[r2SCAN on r2SCAN+rVV10 geometries] clean Rh(111), Br atom (bonded to Ti, and to 3 Rh of the surface) of intact adsorbed TiBr4, coverage 1.01 per nm² (remark: partly dissociated, with a bond stretched by over 18%): net Bader charge of the bromine atom in the ground state = -0.41 e, q_Bader(Br) with the core hole (hole charge included) = 0.01 e, number of electrons gained by the adsorbate on core-hole formation from Bader analysis, which overestimates the charge transfer = 0.69
[r2SCAN on r2SCAN+rVV10 geometries] bare β-Si3N4(10-10), Br atom (bonded to H, and to Si of the surface) of intact adsorbed HBr, coverage 0.76 per nm² (remark: at best metastable, as a reacted form is lower; less sure, as electrons probably drifted into a level that the hole pulls down): q_Bader(Br) with the core hole (hole charge included) = 0.34 e, number of electrons gained by the adsorbate on core-hole formation from Bader analysis, which overestimates the charge transfer = 0.31
[r2SCAN on r2SCAN+rVV10 geometries] bare zinc-blende ZnS(110), Br atom (bonded to Zn of the surface; accepting an H bond from S) of reacted HBr (split into Br (on Zn) and H (on S)), coverage 0.82 per nm² (remark: other products may be lower): net Bader charge of the bromine atom in the ground state = -0.54 e, q_Bader(Br) with the core hole (hole charge included) = 0.12 e, number of electrons gained by the adsorbate on core-hole formation from Bader analysis, which overestimates the charge transfer = 0.34
[DFT-r2SCAN] ZrN [Fm-3m], Br trapped at a vacancy of Zr, Br next to 6 N and 4 Zr: Br Bader charge = -0.60 e, QTAIM atomic basin volume of Br = 18.6 Å^3
[r2SCAN on r2SCAN+rVV10 geometries] bare W(110), Br atom (in Br2Ti; bonded to Ti, and to W of the surface; one of 2 alike) of reacted TiBr4 (split into Br2Ti (on W) and 2 × Br (on W)), coverage 0.88 per nm² (remark: other products may be lower): net Bader charge of the bromine atom in the ground state = -0.60 e, q_Bader(Br) with the core hole (hole charge included) = -0.05 e, number of electrons gained by the adsorbate on core-hole formation from Bader analysis, which overestimates the charge transfer = 0.65